When the reaction Ni(acac)* → Ni* + acac* on Al/Ni-terminated NiAl(110) (acac: acetylacetonate) is calculated with harmonic transition-state theory on rev-vdW-DF2 (remark: this method missed its lab check on barriers), the decadic logarithm of the forward rate coefficient in s⁻¹ at 200 °C is 6.1, the decadic logarithm of the forward rate coefficient in s⁻¹ at 300 °C is 7.3, the decadic logarithm of the forward rate coefficient in s⁻¹ at 400 °C is 8.2 and the log10 of the backward rate constant in site⁻¹ s⁻¹ at 300 °C and unit coverages is 9.2.